DFT results

With PBEsol, we obtain for Ca6As2Cl3Br3 [#47] ((001) biaxial strain, ε = -3%) a maximum distance from Br to its first-shell neighbors of 2.917 angstrom and an out-of-plane strain normal to (001) of 0.795 %.

With rev-vdW-DF2, we obtain for PtBrCl [#9] ((010) biaxial strain, ε = +0.5%) a maximum distance from Br to its first-shell neighbors of 2.438 angstrom and an out-of-plane strain normal to (010) of -0.420 %.

With PBEsol, we obtain for SrCsBr3 [#62] (ε_[010] = -0.75%, uniaxial) a maximum distance from Br to its first-shell neighbors of 3.015 angstrom and an average transverse strain of 0.208 %.

Calculations on CaBrCl [#10] ((001) biaxial strain, ε = -1.2%) with PBEsol yield a maximum distance from Br to its first-shell neighbors of 2.889 angstrom and an out-of-plane strain normal to (001) of 1.034 %.